YNiZnSi2 (I-4m2), (100) surface, 7.8 Å film by LDA (remark: doubtful: it includes the strain energy of another functional's geometry) -> surface energy γ 2.03 J/m2
In4IrLa(001) (Pmma), 14.9 Å thick layer by SOGGA (remark: doubtful: it includes the strain energy of another functional's geometry) -> surface energy γ 1.07 J/m2
Au6Ag5Ge (C2/m), (010) surface, 4.3 Å film by MACE-MPA-0 (machine-learned potential) -> surface energy γ 0.84 J/m2
NiBiO4 (I41md), (110) surface, 4.7 Å film by HSE06 (remark: doubtful: it includes the strain energy of another functional's geometry) -> surface energy γ 0.75 J/m2
TaNbWSi6 (Fmm2), (010) surface, 8.0 Å film by PET-OMat-S (machine-learned potential) -> surface energy γ 1.99 J/m2
Co2N (dicobalt nitride) (P-31m), (11-20) surface plane, 9.3 Å thick layer by N12 (remark: doubtful: it includes the strain energy of another functional's geometry) -> surface energy γ 2.05 J/m2
Zn2BeMgTe4(11-20) (P3m1), 10.6 Å thick layer by HISS (remark: doubtful: it includes the strain energy of another functional's geometry) -> surface energy γ 0.25 J/m2
In4P2AsSb (P3m1), (11-20) surface, 6.4 Å film by HSE06 (remark: doubtful: it includes the strain energy of another functional's geometry) -> surface energy γ 0.48 J/m2
ZnMg2N2(110) (I4/mmm), 8.8 Å thick layer by PET-OMat-S+D3(BJ) (machine-learned potential) -> surface energy γ 0.99 J/m2
CoLa4Te2(100) (I4/mmm), 12.1 Å thick layer by PBEsol -> surface energy γ 0.62 J/m2
lithium niobate-type magnesium titanium trioxide(11-20), 5.1 Å thick layer by HISS (remark: doubtful: it includes the strain energy of another functional's geometry) -> surface energy γ 1.40 J/m2
HgSbAs(11-20) (P3m1), 21.8 Å thick layer by r2SCAN -> surface energy γ 0.20 J/m2